Computed values

According to r2SCAN, La6P5 (C2/m) has a density of 4.98 g/cm³, an energy above competing phases of -15 meV/atom, a cohesive energy of 5.36 eV/atom and a states at Fermi level of 0.42 per eV per atom. According to r2SCAN, AgZn(SeO4)2 (C2/m) has a density of 4.79 g/cm³, an energy above competing phases of 17 meV/atom and a cohesive energy of 3.43 eV/atom. According to r2SCAN+rVV10, ZnScGaO4 (P4122) has a density of 5.27 g/cm³, an energy above competing phases of 43 meV/atom and a cohesive energy of 5.53 eV/atom. At the r2SCAN level, MnVS3 (P-1) shows a density of 3.77 g/cm³, an energy above competing phases of 34 meV/atom, a cohesive energy of 4.40 eV/atom and a states at Fermi level of 0.25 per eV per atom. According to r2SCAN, Hf(SeO4)2 (Pnma) has a density of 5.40 g/cm³, an energy above competing phases of 41 meV/atom and a cohesive energy of 4.55 eV/atom. According to r2SCAN, monoclinic YO(OH) has a density of 4.58 g/cm³, an energy above competing phases of -25 meV/atom and a cohesive energy of 5.90 eV/atom. According to r2SCAN+rVV10, MgAs2 (I4122) has a density of 4.04 g/cm³, an energy above competing phases of 48 meV/atom and a cohesive energy of 3.06 eV/atom. According to r2SCAN, GeSi7 (P-43m) has a density of 2.73 g/cm³ and an energy above competing phases of 3 meV/atom. At the r2SCAN level, Ti5Tl (Cmmm) shows a density of 6.78 g/cm³, an energy above competing phases of 8 meV/atom, a cohesive energy of 4.29 eV/atom and a states at Fermi level of 0.79 per eV per atom. According to r2SCAN, FeRh4Si2 (R-3m) has a density of 9.11 g/cm³, an energy above competing phases of 0 meV/atom, a cohesive energy of 5.79 eV/atom and a states at Fermi level of 0.30 per eV per atom. At the r2SCAN+rVV10 level, Ta3VS6 (P6322) shows a density of 7.50 g/cm³, an energy above competing phases of -47 meV/atom, a cohesive energy of 6.22 eV/atom and a states at Fermi level of 0.05 per eV per atom. According to optB86b-vdW, Y2InSi2 (P4/mbm) has a density of 5.39 g/cm³, an energy above competing phases of 14 meV/atom and a states at Fermi level of 0.34 per eV per atom. At the r2SCAN+U level, LiV(HAsO4)(AsO4) (Pc) shows a density of 3.79 g/cm³ and an energy above competing phases of 39 meV/atom. According to r2SCAN+U+rVV10, Fe2O(BO3) warwickite (P21/c) has a density of 4.48 g/cm³ and an energy above competing phases of 24 meV/atom. At the r2SCAN level, AcIr3Zn2 (P6/mmm) shows a density of 14.47 g/cm³, an energy above competing phases of -7 meV/atom, a cohesive energy of 5.14 eV/atom and a states at Fermi level of 0.58 per eV per atom. At the r2SCAN level, KTaF6 (P42/mcm) shows a density of 4.14 g/cm³, an energy above competing phases of -42 meV/atom and a cohesive energy of 5.27 eV/atom.